Computed values

h-BN (P63/mmc), Mg on B's site next to a vacancy of N, at the measured lattice, charge +1, spin 1/2, about Cs symmetry, nucleus: Mg with 3 N at 1.98 to 2.19 Å, part of the defect, 1.98 Å from the atom with the most spin
functional: HSE06 hybrid DFT
remark: the isotropic part lacks core polarization
²⁵Mg A-tensor eigenvalue closest to zero: 9.60 MHz
²⁵Mg HFC principal component A_ii (middle in magnitude): 12.1 MHz
²⁵Mg principal hyperfine coupling constant of largest magnitude: 12.5 MHz

4H-silicon carbide (P63mc, hexagonal), complex formed by a magnesium-on-silicon substitution and a silicon-on-carbon antisite defect, 4H polytype, charge +1, spin 1/2, on the hexagonal site of Si and the quasi-cubic site of C, about Cs symmetry, nucleus: Mg with 6 C at 1.97 to 2.59 Å and 5 Si at 2.32 to 2.54 Å, part of the defect, 2.46 Å from the atom with the most spin
functional: HSE06 hybrid DFT
remark: this charge is never the stable one; the isotropic part lacks core polarization
²⁵Mg A-tensor eigenvalue closest to zero: 0.46 MHz
²⁵Mg HFC principal component A_ii (middle in magnitude): 1.20 MHz
²⁵Mg principal hyperfine coupling constant of largest magnitude: 1.41 MHz